Simulation summary

Formula	Symmetry	Case	Theory	Remark	Result
CaC4O4	I41/amd	uniaxial [100] strain of -1.6%	TM	doubtful	hole mass (harmonic mean over directions) 3.078 m_e
C5H16N2O10P2	P-1	under an applied pressure of 2 GPa	HSE06+D3(BJ)	doubtful	hole mass (harmonic mean over directions) 5.244 m_e
LaCa3NP2	Immm	-	r2SCAN	doubtful	hole mass (harmonic mean over directions) 0.496 m_e
thiogallate-type Al2CdSe4	-	-	PBEsol	doubtful	hole mass (harmonic mean over directions) 0.389 m_e
CuCN	P6mm	(11-20) in-plane biaxial strain of +1.2%	BLYP	doubtful: it relaxed to a cell whose proportions differ from the given one's by over 8%	hole mass (harmonic mean over directions) 3.247 m_e; energy relative to the unstrained cell 4.366 meV/atom; mean in-plane stress, positive in tension 2.915 GPa
Sn3S2Se4	P3m1	-	LDA	-	hole mass (harmonic mean over directions) 0.554 m_e
TaGa2PO8	Cmmm	under an applied pressure of 6 GPa	PBEsol	-	hole mass (harmonic mean over directions) 1.874 m_e
Pb4MgS5	I4	-	WC	-	hole mass (harmonic mean over directions) 0.314 m_e
GaInZn2MgO6	Pm	-	mBJ	-	hole mass (harmonic mean over directions) 1.439 m_e
TiZrSnBaO6	P4mm	(001) in-plane biaxial strain of -0.75%	PBEsol	doubtful	hole mass (harmonic mean over directions) 0.677 m_e
B7As3Sb4	R3	-3.6% biaxial strain in the (0001) plane, other dimensions held	mTASK	-	hole mass (harmonic mean over directions) 0.195 m_e
Bi2TaSbO8	P2/c	-	r2SCAN	-	hole mass (harmonic mean over directions) 0.950 m_e